Computed values

crystal  symmetry  system  functional  remark  common logarithm of the equilibrium I-to-host atom ratio in solid solution at 100 °C  common logarithm of the equilibrium I-to-host atom ratio in solid solution at 400 °C  common logarithm of the equilibrium I-to-host atom ratio in solid solution at 800 °C
W  Im3̄m  Iᵢ defect, HI/H₂ atmosphere at 1 bar per gas, in the absence of compound formation  PBEsol on rescaled r2SCAN geometries  not checked against measurements; the small cell strains the interstitial, raising its energy  -192.4  -108.9  -70.0
Al3Sc  Pm-3m  interstitial I, I takes a site of Al and pushes that atom out, under 1 bar each of HI and H2, if no compound forms  r2SCAN meta-GGA  not checked against measurements; the small cell strains the interstitial, raising its energy  -81.4  -47.2  -31.3
Ir  Fm3̄m  one iodine atom captured by a single vacancy, exposed to HI and H₂ at 1 bar each, equilibrium vacancy population, compound formation suppressed  r2SCAN meta-GGA  not checked against measurements  -71.9  -42.0  -28.0
TiN  Fm3̄m  Iᵢ defect, I kicks out one N and occupies its site, HI and H₂ partial pressures of 1 bar each, neglecting compound formation  RPBE on rescaled r2SCAN geometries  not checked against measurements; the small cell strains the interstitial, raising its energy  -197.0  -111.5  -71.8